{"formula": "ZnCd₂Mg₂S₃Se₂", "sg": "P1", "xc": "PET-OMat-S (machine-learned potential)", "energy of mixing from Cd4ZnS3Se2 and Mg4ZnS3Se2 in the Imm2 structure [meV/atom]": -0.142}